Calculated properties

| compound | symmetry | functional | result |
|---|---|---|---|
| trigonal Pd2AgGa2 | P-3m1 | PBEsol+SOC | density of states within about 0.2 eV of the Fermi energy 0.359 states/eV per atom |
| MgLu2HfO6 | R-3 | LDA | electron band mass 0.48 mₑ |